With r²SCAN, we obtain for monoclinic Au7Ga3Sn (space group C2/m) a calculated E_gap with SO coupling of 0.00 eV.

With r²SCAN, we obtain for tetragonal TaRh6Ir (space group P4/mmm) a calculated E_gap with SO coupling of 0.00 eV.

Calculations on AuSn5As4 (space group I4/mmm) with r²SCAN yield a calculated E_gap with SO coupling of 0.00 eV.

With HSE06, we obtain for hexagonal LuAgPb (space group P-62m) a calculated E_gap with SO coupling of 0.00 eV.

Calculations on AgAu5 (space group Cmmm) with r²SCAN yield a calculated E_gap with SO coupling of 0.00 eV.

With r²SCAN, we obtain for monoclinic Ba3IrC4 (space group C2/m) a calculated E_gap with SO coupling of 0.00 eV.

Calculations on cubic Ni21Sn2B6 (space group Fm-3m) with r²SCAN yield a calculated E_gap with SO coupling of 0.00 eV.

With r²SCAN, we obtain for hexagonal TiPdSn (space group P6_3/mmc) a calculated E_gap with SO coupling of 0.00 eV.

Calculations on LaNiSb3 (space group Pbcm) with r²SCAN yield a calculated E_gap with SO coupling of 0.00 eV.

Calculations on orthorhombic La5IrGe2 (space group Pnma) with r²SCAN yield a calculated E_gap with SO coupling of 0.00 eV.

Calculations on Tl2UTe3 (space group C2/m) with r²SCAN+rVV10 yield a calculated E_gap with SO coupling of 0.07 eV.

With HSE06, we obtain for TaMoN (space group P4/nmm) a calculated E_gap with SO coupling of 0.00 eV.